Calculated properties

GeO6Ta2 (No. 9)
functional: DFT (r2SCAN)
distance to the next valence band: 0.70 eV

lithium thallium silver bromide Li2TlAg3Br6 (No. 12)
functional: r²SCAN+rVV10
distance to the next valence band: 0.54 eV

Bi(SH)S (Pnma)
functional: r²SCAN+rVV10
distance to the next valence band: 0.16 eV

potassium actinium tin oxide KAcSnO4 (No. 107)
functional: DFT (r2SCAN)
distance to the next valence band: 0.08 eV

Cs2GeO3 (P21/c)
functional: DFT (r2SCAN)
distance to the next valence band: 0.00 eV

cesium dysprosium fluoride Cs3DyF6 (No. 12)
functional: DFT (r2SCAN)
distance to the next valence band: 0.00 eV

ordered CsRb0.5K0.5TeO3 (No. 164)
functional: DFT (r2SCAN)
distance to the next valence band: 0.00 eV

lanthanum actinium gallium nitride La2AcGaN4 (No. 63)
functional: DFT (r2SCAN)
distance to the next valence band: 0.00 eV